Computed values

tetragonal Ba₅Y₈Mn₄O₂₁ (space group I4/m) | r2SCAN+U | electron effective mass: 3.60 m₀
Rb3La3NpSe8 (space group R-3m) | r2SCAN+rVV10 | electron effective mass: 5.40 m₀
NaBaUO4 (space group I4mm) | r2SCAN+U | electron effective mass: 3.00 m₀
CsN3O4 (space group Pca21) | r²SCAN | electron effective mass: 34.00 m₀
monoclinic BaMg₂Ga₂N₄ (space group Cm) | r²SCAN | electron effective mass: 0.26 m₀
cubic Pb₂Rh₂O₇ (space group Fd-3m) | r²SCAN | electron effective mass: 1.90 m₀
SrRhNpO6 (space group P-31c) | r²SCAN | electron effective mass: 30.00 m₀
monoclinic Li₂Tl₃NpS₆ (space group C2/m) | r²SCAN | electron effective mass: 36.00 m₀
C24H28N4O4 (space group P-1) | r2SCAN+rVV10 | electron effective mass: 19.00 m₀
trigonal NiVAsO₆ (space group P-31c) | r2SCAN+U | electron effective mass: 1.20 m₀
C21H14ClFO2 (space group P-1) | r2SCAN+rVV10 | electron effective mass: 16.00 m₀
orthorhombic YMnInS₃ (space group Pnma) | r²SCAN | electron effective mass: 1.00 m₀
tetragonal Ag₂MgGeO₄ (space group I-4) | r²SCAN | electron effective mass: 0.32 m₀
hexagonal Ce₃CuGeS₇ (space group P6₃) | r²SCAN | electron effective mass: 15.00 m₀
trigonal Cs₃TlAu₆S₅ (space group P31m) | r2SCAN+rVV10 | electron effective mass: 0.90 m₀
tetragonal BaSr₂Hf₂O₇ (space group I4/mmm) | r²SCAN | electron effective mass: 0.54 m₀
triclinic MnCmGeO₅ (space group P-1) | r2SCAN+U | electron effective mass: 3.00 m₀
orthorhombic Ba₅PuN₄F₂ (space group Amm2) | r²SCAN | electron effective mass: 0.56 m₀
monoclinic PdGeTeS₂ (space group C2/m) | r2SCAN+rVV10 | electron effective mass: 0.53 m₀
Y2SeF4 (space group R-3m) | r²SCAN | electron effective mass: 0.56 m₀
orthorhombic Ba₂TiS₄ (space group Pnma) | r2SCAN+rVV10 | electron effective mass: 1.30 m₀
tetragonal Ti₂Ni₂AlSb (space group I-42d) | r²SCAN | electron effective mass: 0.96 m₀
rhombohedral RhBO₃ (space group R-3c) | r²SCAN | electron effective mass: 1.90 m₀
tetragonal Cd₄Te₂SeS (space group I-42m) | r2SCAN+rVV10 | electron effective mass: 0.11 m₀
RbNaPbCl6 (space group P312) | r2SCAN+rVV10 | electron effective mass: 1.60 m₀
ErCl3 (space group C2/m) | r2SCAN+rVV10 | electron effective mass: 1.30 m₀
orthorhombic AmIBr (space group Pnma) | r2SCAN+rVV10 | electron effective mass: 0.49 m₀
Ra2GdAg5S6 (space group C2/m) | r²SCAN | electron effective mass: 0.65 m₀
triclinic Tl₂GaTiCl₆ (space group P-1) | r2SCAN+U+rVV10 | electron effective mass: 2.70 m₀
LiInO2 (space group I41/amd) | r²SCAN | electron effective mass: 0.31 m₀
monoclinic K₃HoBi₂Se₆ (space group C2/m) | r2SCAN+rVV10 | electron effective mass: 0.51 m₀
triclinic C₂₀H₁₁F₂NO₂ (space group P-1) | r2SCAN+rVV10 | electron effective mass: 20.00 m₀